Computed values

At the r2SCAN level, Dy₂CO (#166) shows a shear modulus of 102 GPa and an elastic modulus of 248 GPa.
At the r2SCAN+U level, CaV2(PO4)2F2 (C2) shows a shear modulus of 42 GPa and an elastic modulus of 109 GPa.
According to Boltzmann equation in r2SCAN, AlZn₂AgTe₄ (#121) has a wave-like tunneling fraction of the lattice thermal conductivity at 300 K from the Boltzmann transport equation with r2SCAN of 1.82 %, a r2SCAN Boltzmann-transport lattice thermal conductivity anisotropy (highest/lowest direction) at 300 K of 1.12, a lattice thermal conductivity along the least conductive direction at 300 K (BTE, r2SCAN) of 4.17 W/m-K, an average relative linewidth ⟨Γ/ω⟩ at 300 K from the r2SCAN phonon Boltzmann equation of 1.35 % and an avg. lattice thermal conductivity (LTC) at 300 K with the r2SCAN meta-GGA of 4.51 W/m-K.
At the r2SCAN level, BiSrLi (#62) shows a volume of 29 Å³/atom.
According to r2SCAN+rVV10, GaHg₂CuSe₄ (#82) (temperature: 300) has a 4ph scattering rate Γ_4ph normalised by the total rate for heat-carrying modes at 300 K (BTE with r2SCAN force constants) of 37.0 % and a thermal-conductivity-weighted median phonon mean free path at 300 K from r2SCAN BTE calculations of 18.6 nm.
According to r2SCAN, the Al₂Cu₂NbTa (013) surface (#38) has a surface energy of 2.3 J/m².
According to HSE06, W₂NbTaS₈ (#25) has a calculated band gap of 0.0 eV.
According to HSEsol, ZnCd₂Hg₂Se₅ (#5) has a calculated band gap of 0.8 eV.